Computed values

When Na1 Nb1 Sb1 in P4/nmm is calculated with r2SCAN+rVV10, the net moment is 0.00 μB per atom.

When Al1 Cu1 P4 in P4_1 is calculated with r²SCAN, the net moment is 0.00 μB per atom.

When Cu1 La1 Se3 Sr1 in Pnma is calculated with r2SCAN+rVV10, the volume is 24.8 Å³ per atom.

We ran HSE06 on Hf3 O8 Ti1 in I-42m and found that its calculated least direct gap is 5.33 eV.

We ran r²SCAN on Ge7 Ru13 Ti8 in P1 and found that its volume is 13.9 Å³ per atom.

When As1 S3 Sc4 in I4/mmm is calculated with r2SCAN+rVV10, the energy of formation is -2.03 eV per atom.

We ran r²SCAN on Li3Ca2PN4 in C2/m and found that its bulk modulus is 62 GPa.

Experimentally, C1 Ga1 V2 (P63/mmc) has a density of 6.39 g/cm³ (theoretical density from lattice parameters). When C1 Ga1 V2 in P6_3/mmc is calculated with r²SCAN, the density is 6.47 g/cm³, the energy above competing phases is -62 meV/atom, the cohesive energy is 5.52 eV/atom and the states at Fermi level is 0.58 per eV per atom.

We ran RPBE on a (001)-oriented Co1 Mn1 surface in P4/nmm and found that its adsorption energy of OH by RPBE is -0.72 eV.

We ran r2SCAN+rVV10 on CdInF3 in P4/nmm and found that its energy of formation is -2.28 eV per atom.

When H8 Ni7 in Fm-3m is calculated with r²SCAN, the volume is 6.4 Å³ per atom.

When the (110) surface of Zn2TiO4 in I-42d is calculated with band alignment (HSE06, as a correction to r2SCAN+rVV10) (remark: about 1.4 eV less on a face of like energy), the barrier for holes from CdTe by HSE06 at the most stable face is 3.69 eV.

When Mn2 Os3 Si1 in P-62m is calculated with r²SCAN, the density is 14.52 g/cm³, the energy above competing phases is 181 meV/atom, the cohesive energy is 5.94 eV/atom and the states at Fermi level is 0.67 per eV per atom.

When Al3 Cu1 Nb2 in R-3m is calculated with r²SCAN, the energy of formation is -0.49 eV per atom.

When Al1 Cl1 Ga2 H1 P3 in C2/m is calculated with r2SCAN+rVV10, the shear modulus is 21 GPa and the Young's modulus is 54 GPa.

We ran r²SCAN on Li1 Pt2 Zn1 in Fm-3m and found that its energy of formation is -0.64 eV per atom.